Relaxed structures from a DFT study of H2 adsorbed on Mo(110) precovered with 1.7 acac per nm²

They can include metastable forms and reference structures, such as a clean host or a free molecule. Learned potentials proposed many of the starting structures, and made any amorphous part.

A slab (C15H23Mo100O6), relaxed in rev-vdW-DF2 with the first 50 atoms held:
144
Lattice="13.6343 0 0 -4.5448 12.8545 0 0 0 25" pbc="T T F"
Mo 0 0 6
Mo 2.727 0 6
Mo 5.454 0 6
Mo 8.181 0 6
Mo 10.907 0 6
Mo -0.909 2.571 6
Mo 1.818 2.571 6
Mo 4.545 2.571 6
Mo 7.272 2.571 6
Mo 9.998 2.571 6
Mo -1.818 5.142 6
Mo 0.909 5.142 6
Mo 3.636 5.142 6
Mo 6.363 5.142 6
Mo 9.089 5.142 6
Mo -2.727 7.713 6
Mo 0 7.713 6
Mo 2.727 7.713 6
Mo 5.454 7.713 6
Mo 8.181 7.713 6
Mo -3.636 10.284 6
Mo -0.909 10.284 6
Mo 1.818 10.284 6
Mo 4.545 10.284 6
Mo 7.272 10.284 6
Mo 0.909 1.286 8.226
Mo 3.636 1.286 8.226
Mo 6.363 1.286 8.226
Mo 9.089 1.286 8.226
Mo 11.816 1.286 8.226
Mo 0 3.856 8.226
Mo 2.727 3.856 8.226
Mo 5.454 3.856 8.226
Mo 8.181 3.856 8.226
Mo 10.907 3.856 8.226
Mo -0.909 6.427 8.226
Mo 1.818 6.427 8.226
Mo 4.545 6.427 8.226
Mo 7.272 6.427 8.226
Mo 9.999 6.427 8.226
Mo -1.818 8.998 8.226
Mo 0.909 8.998 8.226
Mo 3.636 8.998 8.226
Mo 6.363 8.998 8.226
Mo 9.089 8.998 8.226
Mo -2.727 11.569 8.226
Mo 0 11.569 8.226
Mo 2.727 11.569 8.226
Mo 5.454 11.569 8.226
Mo 8.181 11.569 8.226
Mo 13.619 0 10.437
Mo 1.797 2.545 10.412
Mo 10.002 2.567 10.442
Mo 12.713 2.572 10.44
Mo 0.919 5.134 10.436
Mo 11.807 5.135 10.435
Mo 6.353 5.163 10.42
Mo -0.015 7.694 10.406
Mo 2.725 7.716 10.442
Mo 5.442 7.707 10.41
Mo 10.897 7.7 10.441
Mo -1.827 12.845 10.441
Mo 3.647 12.85 10.426
Mo 5.463 0.026 10.473
Mo 4.539 2.586 10.503
Mo 7.269 2.578 10.461
Mo 3.652 5.127 10.495
Mo 9.074 5.153 10.47
Mo 8.184 7.739 10.502
Mo -3.62 10.296 10.476
Mo -0.894 10.292 10.494
Mo 1.8 10.311 10.491
Mo 4.541 10.288 10.456
Mo 7.294 10.283 10.503
Mo 6.369 12.845 10.463
Mo 0.874 1.267 12.545
Mo 6.457 1.319 12.614
Mo 9.075 1.286 12.582
Mo 11.804 1.271 12.59
Mo -0.026 3.856 12.573
Mo 8.246 3.881 12.576
Mo 10.901 3.854 12.594
Mo -0.925 6.413 12.559
Mo 10.083 6.444 12.637
Mo 1.765 6.452 12.584
Mo 7.268 6.461 12.643
Mo 3.671 8.951 12.581
Mo 5.371 11.606 12.592
Mo -2.73 11.667 12.604
Mo 3.615 1.363 12.678
Mo 2.594 3.848 12.676
Mo 5.593 3.918 12.701
Mo 4.489 6.396 12.656
Mo 0.938 8.88 12.68
Mo -1.757 9.002 12.664
Mo 6.226 8.964 12.675
Mo 9.179 9.004 12.693
Mo 2.702 11.54 12.682
Mo 8.136 11.55 12.676
Mo -0.017 11.674 12.687
O 5.709 2.42 14.235
O 8.132 10.022 14.215
O -1.472 11.314 14.244
O 4.614 4.955 14.27
O 9.315 7.516 14.273
O 1.285 11.116 14.26
C 4.472 1.902 14.691
C 3.41 4.329 14.672
C 8.071 6.967 14.673
C 6.976 9.377 14.71
C 1.095 9.782 14.69
C -1.548 9.972 14.69
C 3.386 2.873 14.77
C 6.984 7.928 14.794
C -0.27 9.278 14.78
H 2.531 2.511 15.35
H 2.517 6.164 15.365
H 6.124 7.543 15.353
H -0.329 8.346 15.351
H 3.121 9.536 15.387
H 6.027 11.203 15.375
H 8.95 5.17 15.482
H 5.396 0.187 15.621
H -3.484 10.263 15.6
C 2.664 5.127 15.714
C 2.09 9.372 15.746
C 4.624 0.937 15.841
C 8.202 5.927 15.762
C -2.52 9.788 15.83
C 6.253 10.189 15.75
H 1.675 4.69 15.913
H 7.239 5.418 15.919
H 3.679 0.405 16.02
H 1.978 8.311 16.005
H -2.706 8.719 16.007
H 5.307 9.708 16.034
H 3.24 5.159 16.658
H 8.513 6.394 16.715
H 1.945 9.979 16.661
H 6.881 10.293 16.654
H 4.904 1.482 16.761
H -2.114 10.237 16.755
H 5.243 3.993 18.333
H 4.872 4.234 18.939

A slab (C15H23Mo100O6), relaxed in rev-vdW-DF2 with the first 50 atoms held:
144
Lattice="13.6343 0 0 -4.5448 12.8545 0 0 0 25" pbc="T T F"
Mo 0 0 6
Mo 2.727 0 6
Mo 5.454 0 6
Mo 8.181 0 6
Mo 10.907 0 6
Mo -0.909 2.571 6
Mo 1.818 2.571 6
Mo 4.545 2.571 6
Mo 7.272 2.571 6
Mo 9.998 2.571 6
Mo -1.818 5.142 6
Mo 0.909 5.142 6
Mo 3.636 5.142 6
Mo 6.363 5.142 6
Mo 9.089 5.142 6
Mo -2.727 7.713 6
Mo 0 7.713 6
Mo 2.727 7.713 6
Mo 5.454 7.713 6
Mo 8.181 7.713 6
Mo -3.636 10.284 6
Mo -0.909 10.284 6
Mo 1.818 10.284 6
Mo 4.545 10.284 6
Mo 7.272 10.284 6
Mo 0.909 1.286 8.226
Mo 3.636 1.286 8.226
Mo 6.363 1.286 8.226
Mo 9.089 1.286 8.226
Mo 11.816 1.286 8.226
Mo 0 3.856 8.226
Mo 2.727 3.856 8.226
Mo 5.454 3.856 8.226
Mo 8.181 3.856 8.226
Mo 10.907 3.856 8.226
Mo -0.909 6.427 8.226
Mo 1.818 6.427 8.226
Mo 4.545 6.427 8.226
Mo 7.272 6.427 8.226
Mo 9.999 6.427 8.226
Mo -1.818 8.998 8.226
Mo 0.909 8.998 8.226
Mo 3.636 8.998 8.226
Mo 6.363 8.998 8.226
Mo 9.089 8.998 8.226
Mo -2.727 11.569 8.226
Mo 0 11.569 8.226
Mo 2.727 11.569 8.226
Mo 5.454 11.569 8.226
Mo 8.181 11.569 8.226
Mo 8.196 0.028 10.405
Mo 1.826 2.598 10.406
Mo 7.278 2.589 10.431
Mo 10.021 2.578 10.447
Mo 0.929 5.141 10.444
Mo -0.002 7.691 10.442
Mo 5.473 7.732 10.423
Mo 8.182 7.726 10.428
Mo -0.911 10.253 10.443
Mo 4.533 10.285 10.439
Mo 7.279 10.275 10.442
Mo -1.819 12.847 10.448
Mo 6.375 12.834 10.438
Mo 13.612 0.008 10.486
Mo -0.903 2.558 10.497
Mo 4.547 2.553 10.456
Mo -1.804 5.126 10.479
Mo 3.656 5.128 10.5
Mo 6.35 5.138 10.506
Mo 9.073 5.158 10.468
Mo 2.718 7.711 10.46
Mo 10.903 7.696 10.456
Mo 1.792 10.287 10.494
Mo 9.988 10.289 10.461
Mo 0.912 12.84 10.492
Mo 9.085 1.27 12.531
Mo 5.453 11.558 12.545
Mo 1.047 1.302 12.632
Mo 3.567 1.251 12.595
Mo 8.208 3.781 12.618
Mo 2.752 3.928 12.632
Mo 10.843 3.881 12.631
Mo -0.914 6.44 12.596
Mo 10.011 6.413 12.602
Mo 1.761 6.478 12.589
Mo -1.833 8.966 12.559
Mo 3.678 8.97 12.597
Mo 6.398 9.026 12.561
Mo 9.073 8.983 12.578
Mo -2.721 11.49 12.575
Mo 6.377 1.225 12.667
Mo 11.721 1.256 12.721
Mo 5.465 3.749 12.688
Mo 0.054 3.836 12.7
Mo 7.248 6.457 12.705
Mo 4.522 6.563 12.675
Mo 0.943 9.02 12.683
Mo -0.123 11.507 12.722
Mo 2.843 11.567 12.655
Mo 8.219 11.59 12.677
O 4.335 0.181 14.225
O 11.72 2.796 14.204
O 6.922 4.155 14.229
O 12.72 0.215 14.275
O 4.158 4.283 14.269
O 0.844 10.474 14.292
C 5.579 0.678 14.695
C 0.3 0.806 14.681
C -0.677 3.261 14.724
C 6.976 5.494 14.696
C 4.328 5.621 14.688
C 2.06 11.09 14.669
C 0.359 2.243 14.826
C 5.675 6.146 14.814
C 2.099 12.542 14.775
H -3.322 11.774 15.214
H 7.512 0.041 15.339
H 2.266 5.89 15.304
H 2.975 9.25 15.322
H 1.241 2.576 15.383
H 5.71 7.077 15.388
H 4.681 2.409 15.623
H -1.525 5.049 15.582
H 8.943 5.273 15.552
C -3.444 12.797 15.623
C 3.288 6.043 15.698
C 2.827 10.282 15.688
H 2.103 0.359 15.792
C 5.432 1.64 15.848
C 7.956 5.672 15.833
C -0.847 4.23 15.868
H 3.814 10.722 15.881
H 6.386 2.153 16.04
H 3.398 7.102 15.964
H 0.122 4.668 16.145
H 8.073 6.738 16.076
H 3.392 5.436 16.618
H 2.262 10.228 16.638
H -3.968 12.701 16.592
H 7.603 5.141 16.737
H 5.133 1.096 16.763
H -1.265 3.715 16.753
H 9.962 10.309 18.332
H -3.428 10.36 19.04

A slab (C15H21Mo100O6), relaxed in rev-vdW-DF2 with the first 50 atoms held:
142
Lattice="13.6343 0 0 -4.5448 12.8545 0 0 0 25" pbc="T T F"
Mo 0 0 6
Mo 2.727 0 6
Mo 5.454 0 6
Mo 8.181 0 6
Mo 10.907 0 6
Mo -0.909 2.571 6
Mo 1.818 2.571 6
Mo 4.545 2.571 6
Mo 7.272 2.571 6
Mo 9.998 2.571 6
Mo -1.818 5.142 6
Mo 0.909 5.142 6
Mo 3.636 5.142 6
Mo 6.363 5.142 6
Mo 9.089 5.142 6
Mo -2.727 7.713 6
Mo 0 7.713 6
Mo 2.727 7.713 6
Mo 5.454 7.713 6
Mo 8.181 7.713 6
Mo -3.636 10.284 6
Mo -0.909 10.284 6
Mo 1.818 10.284 6
Mo 4.545 10.284 6
Mo 7.272 10.284 6
Mo 0.909 1.286 8.226
Mo 3.636 1.286 8.226
Mo 6.363 1.286 8.226
Mo 9.089 1.286 8.226
Mo 11.816 1.286 8.226
Mo 0 3.856 8.226
Mo 2.727 3.856 8.226
Mo 5.454 3.856 8.226
Mo 8.181 3.856 8.226
Mo 10.907 3.856 8.226
Mo -0.909 6.427 8.226
Mo 1.818 6.427 8.226
Mo 4.545 6.427 8.226
Mo 7.272 6.427 8.226
Mo 9.999 6.427 8.226
Mo -1.818 8.998 8.226
Mo 0.909 8.998 8.226
Mo 3.636 8.998 8.226
Mo 6.363 8.998 8.226
Mo 9.089 8.998 8.226
Mo -2.727 11.569 8.226
Mo 0 11.569 8.226
Mo 2.727 11.569 8.226
Mo 5.454 11.569 8.226
Mo 8.181 11.569 8.226
Mo -0.895 2.603 10.421
Mo 1.833 2.587 10.43
Mo 7.27 2.601 10.42
Mo 9.986 2.558 10.427
Mo -2.703 7.736 10.417
Mo 0.002 7.732 10.43
Mo 8.185 7.705 10.448
Mo -0.902 10.288 10.437
Mo 4.527 10.275 10.443
Mo 7.241 10.276 10.441
Mo 9.985 10.295 10.448
Mo 5.432 0.003 10.494
Mo 4.548 2.553 10.482
Mo 3.65 5.125 10.476
Mo 6.375 5.138 10.454
Mo 9.105 5.131 10.499
Mo 11.802 5.147 10.501
Mo 0.89 5.172 10.46
Mo 2.722 7.707 10.46
Mo 5.442 7.704 10.454
Mo 1.812 10.288 10.47
Mo -1.83 12.845 10.465
Mo 3.631 12.84 10.454
Mo 6.375 12.829 10.467
Mo 9.08 12.848 10.476
Mo 9.05 1.287 12.542
Mo -1.811 9.037 12.547
Mo 6.502 1.286 12.644
Mo 11.768 1.34 12.602
Mo 0.046 3.818 12.606
Mo 2.657 3.9 12.595
Mo 1.841 6.445 12.595
Mo 4.524 6.436 12.602
Mo 7.205 6.438 12.597
Mo 0.909 9.006 12.579
Mo 3.645 9.015 12.596
Mo 6.347 8.982 12.564
Mo 9.051 8.97 12.562
Mo -2.727 11.505 12.599
Mo 2.792 11.53 12.618
Mo 0.863 1.303 12.662
Mo 3.566 1.263 12.696
Mo 10.914 3.735 12.71
Mo 5.485 3.817 12.736
Mo 8.191 3.942 12.652
Mo -0.944 6.47 12.698
Mo 9.98 6.552 12.662
Mo 8.185 11.45 12.715
Mo 0.032 11.61 12.656
Mo 5.462 11.596 12.68
O 3.691 2.86 14.112
O -1.245 4.172 14.227
O -3.999 11.939 14.214
O 4.487 0.207 14.292
O 9.619 4.267 14.293
O 6.861 12.056 14.264
C 0.58 0.418 14.698
C 11.575 0.543 14.672
C 5.731 0.736 14.692
C -1.202 5.515 14.691
C 9.782 5.62 14.674
C 12.915 1.07 14.781
C 4.888 3.242 14.77
C 11.126 6.161 14.797
C 5.865 2.166 14.858
H 9.507 0.82 15.216
H 2.052 11.669 15.234
H -0.691 2.037 15.294
H 7.72 5.863 15.29
H 6.761 2.45 15.419
H -2.483 7.093 15.369
H 2.52 0.186 15.622
C 10.514 1.02 15.63
H 4.041 5.021 15.636
H 0.761 5.307 15.556
C 8.738 6.072 15.668
C 1.914 12.683 15.656
H 10.601 2.1 15.81
C -0.231 5.697 15.833
H 7.446 0.231 15.916
C 1.534 0.61 15.852
C 4.677 4.173 15.932
H 8.813 7.15 15.862
H 1.663 1.683 16.059
H -0.123 6.763 16.079
H 5.643 4.57 16.275
H 10.594 0.48 16.593
H 8.863 5.527 16.625
H 1.32 12.573 16.583
H -0.584 5.161 16.735
H 1.137 0.123 16.762
H 4.199 3.645 16.778
